Calculated properties

formula; space group; system; functional; density of states within about 0.4 eV of the Fermi level [states/eV per atom]; spin polarisation near the Fermi level [%]; largest spin moment on one atom [μB]
Co8BC3; C2/m; spins ferromagnetic; r²SCAN; 0.754; -53.79; 0.858